First-principles data

| Compound | Symmetry | System | Functional | Remark | Result |
|---|---|---|---|---|---|
| aluminum arsenide | #216 | uniaxial strain ε$_{zz}$, z ⊥ (110), ε$_{xx}$ = ε$_{yy}$ = ε$_{xy}$ = 0 | r2SCAN | - | separation of the aluminum–arsenic neighbours most extended by the load at 15% applied tensile strain 2.674 angstrom; separation of the aluminum–arsenic neighbours most extended by the load at 18% applied tensile strain 2.724 angstrom; separation of the aluminum–arsenic neighbours most extended by the load at 21% applied tensile strain 2.777 angstrom; separation of the aluminum–arsenic neighbours most extended by the load at 24% applied tensile strain 2.832 angstrom; separation of the aluminum–arsenic neighbours most extended by the load at 27% applied tensile strain 2.892 angstrom; separation of the aluminum–arsenic neighbours most extended by the load at 30% applied tensile strain 2.949 angstrom |
| tetragonal rutile tin dioxide | - | point defect C$_{\mathrm{O}}$, overall spin moment 1 μB when the defect charge is +5, 0 μB when it is +4, metastable arrangement when it is +4 | HISS | it has rearranged away from the named sites; one charge is never the lowest (negative U); the same atoms are lower as another defect; an unsure charge correction | mass-weighted displacement ΔQ between charge states +5 and +4 4.84 amu^½ Å; largest atomic displacement between the +5 and +4 charge states 0.31 angstrom |
| reaction N2H4* → 2 NH2* on Ru(0001) precovered with 1.9 chd per nm² | - | 1.59 nm² cell, chd: 1,3-cyclohexadiene | harmonic transition-state theory on rev-vdW-DF2 | this method missed its lab check on clean surfaces' barriers | base-10 logarithm of the forward reaction rate constant in s⁻¹ at 200 °C 11.1; base-10 logarithm of the forward reaction rate constant in s⁻¹ at 300 °C 11.4; base-10 logarithm of the forward reaction rate constant in s⁻¹ at 400 °C 11.7; log10 of the backward rate constant in site⁻¹ s⁻¹ at 300 °C and unit coverages -6.4 |
| CH$_{4}$* → CH$_{3}$* + H* on θ-CuAl$_{2}$(101) (Al/Cu-terminated) | - | - | r2SCAN+rVV10//rev-vdW-DF2 | the same calculation in rev-vdW-DF2 missed its lab check | transition-state energy relative to the adsorbed reactant 1.53 eV; E$_{TS}$ − E(gas-phase reactant) 1.40 eV |
| magnesium oxide | - | point defect Pd$_{\mathrm{Mg}}$, charge 0, spin 1, about Oh symmetry, nucleus: Mg with 6 O at 2.04 to 2.11 Å, 4.24 Å from the atom with the most spin, mean of 6 alike | r2SCAN on HSE06 geometries | the isotropic part lacks core polarization | ²⁵Mg isotropic hyperfine coupling constant -1.88 MHz; anisotropic ²⁵Mg hyperfine coupling constant b (A∥ = a + 2b) -0.26 MHz |
| aq. HO$_{2}$⁻ oxidation of SiH$_{2}$(GeH$_{3}$)-GeH$_{3}$ (Si-Ge bond, cluster model for SiGe) | - | no additional explicit water molecules, 1 M etchant, stepwise oxidation | ωB97M-V/C-PCM//B3LYP-D4 | this method missed its lab check; no saddle was found, so a constrained structure stands in for it; with so few waters the separated reactants lie too high, so the etchant seems too reactive | G$_{rel}$ of the 1st TS (forming Si–O bond, 25 °C, zero at separated reactants) 28.3 kJ/mol |
| adsorbate-free Rh(111) surface | - | ordered monolayer of the carboxylic acid C13H23F3O2 (R-COOH → RCOO* + ½ H2, R = 12,12,12-trifluorododecyl), coverage 3.22 molecules nm⁻², 1 per surface cell | r2SCAN+rVV10 on rev-vdW-DF2 geometries | not checked against measurements | monolayer formation energy per molecule from the uncoated substrate and the vapor (negative values favorable) -1.98 eV; bare-surface work function Φ$_{0}$ 5.26 eV |
| perovskite BaTiO$_{3}$:La,N (1 La_Ba + 1 N_O per 8 f.u.) | - | most stable configuration found, fully relaxed, monoclinic Cm, pseudocubic a ≤ b ≤ c | PBEsol | the same calculation in PBEsol on the r2SCAN+rVV10 structure missed its lab check | optical dielectric constant along the a axis 6.34; ion-clamped dielectric constant along b 6.34; ε^∞_cc 6.36 |
| breakdown of Ir(CH$_{2}$CHCH$_{2}$)(CO) already adsorbed on iridium (100) into Ir(CO)* and CH$_{2}$CHCH$_{2}$* | - | - | RPBE//rev-vdW-DF2 | this method puts whole depositions too far uphill | ΔE$_{rxn}$ (species adsorbed separately) -0.16 eV |
| hydroxylated α-cristobalite SiO$_{2}$(101) (single silanols, 4.9 OH/nm²) | - | band of the antisymmetric Hf-Cl stretch of Cl bonded to Hf (one mode per cell) at the reacting site after the step Hf-O-H* + HfCl4 → Hf-O-HfCl3* + HCl (earlier: HfCl4 binds at O-H and loses Cl as HCl, then H2O replaces the grafted group's Cl with OH, releasing HCl (three times)), 1.6 nm² surface cell | PBEsol | not checked against measurements; the product may have lower forms; less sure, as it couples to atoms that were held | surface-normal component of the infrared intensity per cell 0.7 km/mol |
| tungsten mononitride | #221 | point defect O$_{\mathrm{i}}$, most stable site, O replaces N and kicks it off its lattice site, O bonded to 4 W, displaced N off-lattice, O from H$_{2}$O releasing H$_{2}$ | PBEsol on rescaled r2SCAN geometries | not checked against measurements; the lowest interstitial has a host atom off its site, which may take a high barrier to reach; in the undisturbed crystal it would dissolve less, bind to vacancies much more strongly and perhaps move faster | solution energy without ZPE correction 0.71 eV; heat of solution with the ZPE correction calculated in r2SCAN 0.50 eV |
| the reaction Si3H8* → SiH3SiHSiH3* + H* on Ni-terminated δ-Ni2Si(100) (axes b < a < c) precovered with 2.9 CH2CHCH2 per nm² | - | 1.05 nm² cell | rev-vdW-DF2 | this method missed its lab check on clean surfaces' barriers; the layer rearranges into a higher form than its reference, and a lower one may exist | E$_{TS}$ − E(gas-phase reactant) -1.89 eV; transition-state energy relative to that on the clean surface, both referenced to the gas phase 1.11 eV |